NaB₃H₈ (sodium octahydrotriborate) [#31] / r²SCAN+rVV10 / ratio of bulk to shear moduli (K/G) 1.86 / longitudinal sound velocity vL 5.46 km s⁻¹ / S-wave velocity VS 3.05 km s⁻¹ / average sound speed v_avg 3.40 km s⁻¹ / Debye temperature (ΘD) 505 K / κL,min 1.6 W/(m·K)
CuSeO4 [P-1] / DFT-r2SCAN / ratio of bulk to shear moduli (K/G) 1.96 / longitudinal sound velocity vL 3.58 km s⁻¹ / S-wave velocity VS 1.97 km s⁻¹ / average sound speed v_avg 2.20 km s⁻¹ / Debye temperature (ΘD) 273 K / κL,min 0.73 W/(m·K)
Ti₅AuIn₄ [#123] / DFT-r2SCAN (remark: metallic, and in good metals electrons carry most of the heat) / ratio of bulk to shear moduli (K/G) 1.68 / longitudinal sound velocity vL 4.87 km s⁻¹ / S-wave velocity VS 2.81 km s⁻¹ / average sound speed v_avg 3.12 km s⁻¹ / Debye temperature (ΘD) 350 K / κL,min 0.83 W/(m·K)
BaAg₂SiSe₂S₂ [#5] / r²SCAN+rVV10 / ratio of bulk to shear moduli (K/G) 2.46 / longitudinal sound velocity vL 3.66 km s⁻¹ / S-wave velocity VS 1.88 km s⁻¹ / average sound speed v_avg 2.10 km s⁻¹ / Debye temperature (ΘD) 216 K / κL,min 0.49 W/(m·K)